Simulation summary

- yttrium platinum arsenide Y$_{2}$PtAs$_{2}$ (No. 186), (11$\bar{2}$0) surface plane, 8.5 Å thick film: r²SCAN (remark: doubtful) electron affinity 3.6 eV
- CdAlSbS (No. 160), (11$\bar{2}$0) surface plane, 10.6 Å thick film: HSE06 mean distance to the nearest neighbour 2.429 Å, distance between the film's outermost nuclei 9.310 Å, shortest distance between two atoms 2.210 Å